Calculated properties

1. phosphorus diffusion along the Σ5 (210)[001] symmetric tilt grain boundary in fcc copper: PBEsol (remark: the same calculation in r2SCAN missed its lab check) ΔE$_{sub}$ of P relative to the most stable P state there 0.00 eV, substitutional phosphorus–copper vacancy pair energy relative to the most stable phosphorus state there 0.36 eV, energy of interstitial or interstitialcy P above the most favourable P configuration there 0.15 eV